Simulation summary

formula  symmetry  system  theory  remark  result
amorphous SiO₂ surface with 4.1 fluorine atoms per square nanometer  -  etch step (*O)2SiF2 + COF2(g) → (*O)SiF3 + *OCOF (COF2 breaking the Si-O back bond; once the site has reacted with 1 HF), at the silicon atom that originally has 1.56 and 1.57 Å Si-F bonds and 1.60 and 1.60 Å Si-O bonds, losing the 1.60 Å bond, 1.45 nm² per cell  r2SCAN+rVV10  one edge is a state of the slab's back; one patch of a glass that a learned potential made; one site of one small amorphous model; the surface is metastable, as it has a lower form  vacuum-aligned HOMO level of the starting slab -8.84 eV; vacuum-referenced lowest unoccupied eigenvalue of the slab prior to the step -2.33 eV
(0001)-oriented β-Si₃N₄ covered by NH₂ and NH species at respective areal densities of 6.0 and 6.0 per nm²  -  etch step (*N)SiF3 + H(g) → *N• + SiHF3(g) (H• breaking the last Si-N back bond, from the Si side; once the site has reacted with 2 HF), 1.50 nm² supercell  HSE06-D3(BJ)//r2SCAN+rVV10 with a CCSD(T) cluster correction  not checked against measurements  initial-state adsorption energy Ead (negative for binding) 0.00 eV; energy of reaction for infinitely separated reactants and products 0.89 eV; energy change on forming the adsorbed products from the separated reactants 0.59 eV; desorption energy E_des of the volatile product 0.30 eV
the aqueous cleavage of the Hf-N bond of Hf(OH)3-NHHf(OH)3 (a cluster model of the oxidised surface of a nitride of Hf) by HF with H3O⁺  -  3 further explicit waters, etchant at 1 mol/L, its parts already together, a path on which the metal first binds the new group  ωB97M-V/SMD//B3LYP-D4  this method missed its lab check; the metal has fewer neighbors than in many solids, so may react far more easily than its film; the metal may hold too few waters; ωB97M-V's barriers on metals are below measured ones; forms with a further bridge, which can be much lower, were left out  gas-phase electronic energy component of the Gibbs free energy of activation at 25 °C 98.2 kJ/mol; continuum solvation term of the activation Gibbs energy ΔG‡ at 25 °C -39.7 kJ/mol; zero-point energy contribution to the Gibbs free energy of activation at 25 °C -2.3 kJ/mol; thermal enthalpy term ΔH‡_therm of the Gibbs energy of activation at 25 °C -0.6 kJ/mol
Ru(0001)-p(2×2)-O (θ = 1/4, hcp sites)  -  C atom (bonded to 3 H and N; one of 10 alike) of intact adsorbed Ta(NMe2)5, surface concentration Γ = 0.99 nm⁻²  RPBE ΔSCF on r2SCAN+rVV10 geometries  not checked against measurements; the hole is probably overscreened in this small cell  C 1s XPS chemical shift vs. C bonded to 3 H and N in gas-phase Ta[N(CH3)2]5 (adsorbate-free surface work function added) 0.10 eV
2H-AlN  -  Zr–N defect pair (Zr_{Al}–Nᵢ), charge +1, spin 1/2, about C1 symmetry, nucleus: Al with 4 N at 1.79 to 1.86 Å, 1.79 Å from the atom with the most spin  DD-PBE0 on HSE06 geometries  -  ²⁷Al quadrupolar coupling constant 5.73 MHz; local spin population from Voronoi analysis 0.005 electrons
Zr(NEtMe)4 adsorbed on bare hexagonal La2O3(0001)  -  coverage 0.83 per nm², intact  HSE06-D3//r2SCAN+rVV10  not checked against measurements  adsorption energy (negative if bound) -3.27 eV
the reaction ZrCp2Cl* + Al(CH3)3Cl* → Zr(CH3)Cp2Cl* + Al(CH3)2Cl* on Al-terminated D023-ZrAl3(110)  -  -  harmonic transition-state theory on rev-vdW-DF2  this method missed its lab check on barriers; a lower minimum lies just before the saddle; only an estimate, as no saddle converged  log10 of the forward rate constant in s⁻¹ at 200 °C, per site at unit coverages 0.0; log10 of the forward rate constant in s⁻¹ at 300 °C, per site at unit coverages 2.2; log10 of the forward rate constant in s⁻¹ at 400 °C, per site at unit coverages 3.7
H/Si(110) (H-capped everywhere but the reacting site)  -  band of the bend of SiH bonded to three Si (2 modes per cell) beside the reacting site before the step SnH4(g) → SnH3* + H* (at two bonded surface atoms (bare Si and bare Si)), 1.3 nm² supercell  r2SCAN+rVV10  -  harmonic vibrational frequency (intensity-weighted average) 626 cm-1; harmonic vibrational frequency upon H-to-D isotopic substitution 469 cm-1
Co(iPr-amd)2 adsorbed on Si-terminated CoSi2(111) precovered with 6.1 Co per nm²  -  1.49 nm² cell, iPr-amd: N,N'-diisopropylacetamidinate  r2SCAN+rVV10//rev-vdW-DF2  the same calculation in rev-vdW-DF2 missed its lab check on clean surfaces; the program warned about an electronic state; may be bound too weakly, as this method favours another spin; it binds differently on the clean surface  E_ads − E_ads(clean surface), positive if weaker -0.50 eV
gaseous TaCl5(py)  -  name: pentachloro(pyridine)tantalum  binary-encounter-Bethe (BEB) theory on G0W0 levels//ωB97X-D3(BJ)  not checked against measurements  total cross section for ionization by electron impact at 12 eV 0.997 Å²; total cross section for ionization by electron impact at 15 eV 5.47 Å²; total cross section for ionization by electron impact at 20 eV 13.7 Å²; total cross section for ionization by electron impact at 30 eV 24.9 Å²; total cross section for ionization by electron impact at 50 eV 33.5 Å²; total cross section for ionization by electron impact at 70 eV 35.0 Å²
subsurface interstitial O under the Mo/Si-terminated tetragonal MoSi2(110) surface  -  the most weakly bound atom of an adsorbed layer of 5.6 O atoms/nm² (3 per cell), with the others left on the surface, most stable site up to 2.15 Å deep  rev-vdW-DF2  this method missed its lab check on pure metals; metastable, as a structure with another adatom moved lies lower  E_rel with respect to O_ads 1.59 eV
bare TiO₂ anatase (101) surface  -  C atom (bonded to 2 O and C) of intact adsorbed CF3COOH, surface concentration Γ = 0.86 nm⁻²  HSE06 ΔSCF on r2SCAN+rVV10 geometries  its lab check passed, but had no case like this; less sure, as electrons probably drifted into a level that the hole pulls down  EB(C 1s) (adsorbate-free surface E_vac = 0, calibrated to one experimental line) 295.50 eV
BAs (F-43m) with C on 3.12% of the As sites (1.1×10²¹ cm⁻³)  -  periodic array of neutral dopants, at the undoped r2SCAN lattice, no spin-orbit coupling  HSE06 on r2SCAN geometries  not checked against measurements  Fermi level position below the VBM in a rigid-band model of the undoped host with the same number of holes 0.385 eV; N(EF) of the undoped host with rigid bands at the same hole concentration 4.7e+21 per eV per cm³
α-GaN  -  Fe–Sn defect pair (FeGa–SnGa), energetically preferred configuration in each charge state  HSE06 hybrid DFT  its two charges lie on unlike sites or axes; not checked against measurements  charge-state transition level (+/0) referenced to the VBM 2.23 eV; pressure dependence of the (+1/0) level above EV, d(ET − EV)/dP 9 meV/GPa; linear pressure coefficient of E_CBM − ε(+1/0) 29 meV/GPa
amorphous Ga-Zn mixed oxide with a molar Ga-to-Zn ratio of 1:1  -  O atom (bonded to 2 Ga and 1 Zn at 1.83 to 2.01 Å), defect-free quenched configuration #7  r2SCAN meta-GGA  such values missed their lab check; a learned potential made the glass  ¹⁷O C_Q 4.95 MHz; electric field gradient asymmetry parameter 0.58
F_N near the interface of the Si₃N₄-capped polar faces of GaN  -  3.2 Å deep in GaN, interface 1, Ga-face (0001) GaN/Si₃N₄  r2SCAN meta-GGA  one site in one model; shallow levels aren't counted  stable charge state q at EF = EV (GaN) 2 e; charge state with the lowest formation energy for EF at the CBM of GaN 0.00 e
hydroxylated wurtzite ZnO(0001), with 5.6 bridging OH per nm²  -  surface Zn atom (bonded to 4 O; 1.3 Å below the adsorbate-free surface's top heavy atom; one of 2 alike) beside the adsorbed product of the step O-H* + Ti(OiPr)4 → O-Ti(OiPr)3* + iPrOH, coverage 0.92 per nm²  HSE06 ΔSCF on r2SCAN+rVV10 geometries  its lab check passed, but had no case like this; the slab has an unscreened polarization field; the slab's own field lowers the top's lines by roughly 0.2 eV against the substrate's; the product may have lower forms  XPS chemical shift of Zn 2p3/2 from the substrate component 0.66 eV
Si(OH)₃(N(SiH₃)₂) → Si(OH)₃(OC(O)(CH₃)) step in water (CH₃COOH consumed, SiH₃(NHSiH₃) produced)  -  solutes in molecular (undissociated) form, 1 M in pure water, implicit solvation only  ωB97M-V/SMD//B3LYP-D4  checked against only a few measurements  ΔG of reaction (25 °C) -16.4 kJ/mol; reaction electronic energy -9.9 kJ/mol
H interstitial in amorphous In-Sb-O (In:Sb = 5:1)  -  site average  HSE06 hybrid DFT  a learned potential made the glass; not checked against measurements; in r2SCAN it would probably ionise first at some sites  lowest single-jump barrier, M–H → M′–H, charge -1 0.56 eV
monoclinic P21/c Hf₀.₅Zr₀.₅O₂ co-doped with Sr (6.25%) and Nb (12.5%) on the cation sublattice  -  zero external stress, random alloy modelled by one Hf₁₃Zr₁₃Nb₄Sr₂O₆₄ SQS  HSE06 on r2SCAN+rVV10 geometries  not checked against measurements  highest occupied state relative to that of the ferroelectric Pca2_1 phase (anion alignment) -0.01 eV; CBO with respect to the polar Pca21 phase, aligned at the anions -0.04 eV
MoP  P-6m2  WC-type structure, in shear on (10-10) along [-12-10], other stresses relaxed  r2SCAN meta-GGA  -  E_strain at shear strain γ = 21% 200.7 meV/atom; E_strain at shear strain γ = 22.8% 227.6 meV/atom; E_strain at shear strain γ = 24.5% 253.7 meV/atom
4H-SiC  -  B–Mg defect pair (BSi–MgSi), 4H polytype, charge +1, spin 1, on the quasi-cubic site of Si and the quasi-cubic site of Si, about C1 symmetry, nucleus: Mg with 4 C at 2.15 to 2.29 Å, part of the defect, 2.15 Å from the atom with the most spin  DD-PBE0 on HSE06 geometries  the sign means little, as η is near 1  e²qQ/h for ²⁵Mg -3.38 MHz
Cl_Se-doped wurtzite CdSe (P63mc, 2.78% of Se sites, 4.9×10²⁰ cm⁻³)  -  neutral dopants in a periodic supercell, lattice constants fixed at the undoped r2SCAN+rVV10 values, without SOC  TASK on r2SCAN geometries  the same calculation in HSE06 missed its lab check  calculated energy gap change of the dopant-free host with an equal number of excess electrons in a homogeneous neutralizing background -0.040 eV; increase in the optical gap ΔEg,opt (undoped host, equal electron density in jellium) 1.070 eV; optical effective mass of the undoped host with the same number of electrons added in a jellium background 0.339 m_0; Drude plasma frequency of the pristine host with the same electron concentration and a uniform compensating background 1.41 eV
GaAl₃P₄  P4̄3m, #215  Sb dopant on a P site (SbP), ordered compound, μi set to the pure elements  HSE06 hybrid DFT  not checked against measurements  formation energy for EF in the middle of the band gap 1.34 eV; most stable charge state with the Fermi level at midgap 0.00 e; formation energy E_f of the defect with charge 0 for a Fermi level at the top of the valence band 1.34 eV
Ti₂N  P4₂/mnm, #136  one I atom captured by the Ti monovacancy, I surrounded by 8 Ti and 2 N, with matrix N pushed off the regular sites  r2SCAN meta-GGA  -  net Bader charge of iodine -0.99 e; V_Bader(I) 26.3 Å^3
interstitial H atom near the interface of Al₂SiO₅ with GaN(0001)  -  a-Al₂SiO₅/GaN(0001̄) (N face) interface 2, 2.8 Å into the a-Al₂SiO₅, 1 O bonded at q = +1, 1 Al bonded at q = -1  HSE06 hybrid DFT  one site in one model; not converged with the cell's size; its depth differs with its charge; this method missed its lab check; includes rebonding  total mass-weighted displacement, +1/-1 18.5 amu^½ Å
O vacancy in the interfacial region between Al₂O₃ and the As-terminated GaAs(001) substrate  -  2.5 Å into the amorphous Al2O3 from interface 1, the upper As-terminated (001) face of GaAs against Al2O3, total charge +1, reaction: H in the O vacancy → the vacancy + H on a nearby anion  r2SCAN + transition-state theory with a kT/h prefactor  one path at one site in one model; the products have a lower arrangement; not checked against measurements  zero-point-corrected log10 of the reverse reaction rate in s⁻¹ at 125 °C 7.3; zero-point-corrected log10 of the reverse reaction rate in s⁻¹ at 400 °C 9.8
InGaZnO₄ (amorphous, low density, 4.75 g/cm³)  -  H atom (neighbours Zn at 1.77 Å (which has 3 O), In at 1.88 Å (4 O); nearest O at 2.80 and 2.83 Å) at an O vacancy with one H 3.1 Å away (charge 0; as H on metal; the missing O was bonded to 1 In, 1 Ga and 1 Zn; the metals nearest to the vacant site are In at 1.7 Å, Zn at 2.2 Å, Zn at 3.2 Å, In at 3.4 Å and Ga at 3.4 Å)  HSE06 on r2SCAN geometries  a learned potential made the glass; this form is never the stable one in HSE06  s-orbital spin population in the atom's PAW sphere 0.005 electrons
pre-reactive complex for gas-phase ligand exchange between Ta(CH₃)₂F₃ and Al(CH₃)₃ to form Ta(CH₃)₃F₂ and Al(CH₃)₂F  -  multiplicity: singlet  ωB97X-D3(BJ)  -  Al-F bond distance (bond that forms during the reaction) 2.01 angstrom; Mayer bond order (MBO) of the Al–F bond created during the reaction 0.28
substitutional nitrogen (N_O) near the interface in an amorphous Al₂O₃-on-InGaZnO₄ stack, both layers amorphous  -  6.5 Å from interface 1 on the amorphous InGaZnO₄ side  HSE06 hybrid DFT  one site in one model; the glass itself may hold the carrier; includes a wider rearrangement of the stack; an unsure charge correction; its depth differs with its charge; this method missed its lab check  trap energy ET − EV for the +5/+3 transition, with respect to the a-InGaZnO₄ valence band 2.17 eV; trap energy ET − EV for the +5/+2 transition, with respect to the a-InGaZnO₄ valence band 2.13 eV
amorphous Ga-Zn oxide (Ga:Zn = 2:1)  -  Ga atom (bonded to 4 O; 3.13 Å from the defect) at interstitial H (charge +1; as a hydroxyl; nearest metals Ga at 2.4 Å, Zn at 2.5 Å, Ga at 2.6 Å, Ga at 3.0 Å and Ga at 3.1 Å)  LAK on r2SCAN geometries  such values missed their lab check; a learned potential made the glass  gallium-71 quadrupolar coupling C_Q -8.8 MHz
(2×1) phase of H-covered Ge(001)  -  reaction Si2H6(g) + H* → Si2H5* + H2(g) (exchange with a surface group; the molecule's Si atom gives one of its own H atoms to the leaving group, and takes the surface's) at a surface Sn atom next to Ge, surface cell area 2.56 nm²  RPBE//r2SCAN+rVV10  not checked against measurements  barrier height referenced to the adsorbed state 1.94 eV; transition state energy with respect to the isolated reactants 2.28 eV; reverse activation barrier measured from the adsorbed final state 2.32 eV; overall energy barrier including desorption (largest rise from any state to a later one) 2.28 eV